formula & case & theory & remark & result \\
\hline
silanol-terminated SiO$_2$(101) in the α-cristobalite structure, α$_{OH}$ = 4.9 OH/nm² (single silanols only) & reaction O-H* + Si(nPr)Cl3 → O-Si(nPr)Cl2* + HCl (first ligand exchange), 1.63 nm² cell & ωB97M-V//r2SCAN+rVV10 & not checked against measurements & adsorption energy prior to reaction, negative for binding -0.65 eV; reaction energy from separated reactants to separated products -0.53 eV; E$_{rxn}$ at the most stable site found (separated products vs. separated reactants) -0.70 eV; energy of reaction from isolated reactants to adsorbed products, before any product desorbs -0.99 eV; energy of desorption of the gaseous product 0.46 eV \\
stepped Si(001)-2x1:Cl surface, SB steps, rebonded edge structure & reaction GeH4(g) + Cl* → H* + GeH3Cl(g) (exchange with a surface group; the two bonds swap partners) at a surface Si atom that is rebonded to a step, 4.73 nm² cell & RPBE//r2SCAN+rVV10 & not checked against measurements & adsorption energy prior to reaction, negative for binding 0.26 eV; reaction energy from separated reactants to separated products 0.08 eV; energy of reaction from isolated reactants to adsorbed products, before any product desorbs 0.86 eV; energy of desorption of the gaseous product -0.78 eV \\
otherwise H-covered Si(110) & reaction Si2H6(g) → SiH3* + SiH3* (dissociative adsorption) at two bonded surface atoms (bare Ge and bare Ge), 1.25 nm² cell & HSE06-D3(BJ)//r2SCAN+rVV10 & not checked against measurements & adsorption energy prior to reaction, negative for binding -0.58 eV; energy of the product relative to the separated reactants -2.29 eV \\